Calculated properties

Ni2Y3C4I (Amm2, orthorhombic) by r²SCAN → formation energy -0.53 eV/atom
ZrBaNaSbO6 (R-3, rhombohedral) by r²SCAN → formation energy -2.69 eV/atom
Zr7NiTe14 (P3, trigonal) by r²SCAN → formation energy -1.01 eV/atom
ThYLa22OTe46 (P1, triclinic) by r²SCAN → formation energy -1.64 eV/atom
Pd5Ca2O12 (P-1, triclinic) by r²SCAN → formation energy -1.11 eV/atom
Ru4DyCsGe2As2 (P4/mmm, tetragonal) by r²SCAN → formation energy -0.62 eV/atom
VCd28Li3Se32 (R3m, rhombohedral) by r2SCAN+rVV10 → formation energy -0.74 eV/atom
Nb4TaCu15S20 (P-42m, tetragonal) by r²SCAN → formation energy -0.70 eV/atom
TiBe2N2 (P-3m1, trigonal), spin-restricted by r²SCAN → formation energy -1.23 eV/atom
Nb2O3(SO4)2 (R32) by r2SCAN+rVV10 → formation energy -2.10 eV/atom
Sc2KOTe2 (P4/mmm, tetragonal) by r²SCAN → formation energy -2.02 eV/atom
boron monoselenide (P-62c, hexagonal) by r2SCAN+rVV10 → formation energy -0.20 eV/atom
MgY3N3 (P4/mmm, tetragonal) by r²SCAN → formation energy -1.60 eV/atom
BaNbCN (P4/nmm) by PBEsol → formation energy -0.71 eV/atom
Cu14Ni15TiH16 (P4, tetragonal) by r²SCAN → formation energy -0.02 eV/atom
Pt8Ba2Rb (Cm, monoclinic) by r²SCAN → formation energy -0.57 eV/atom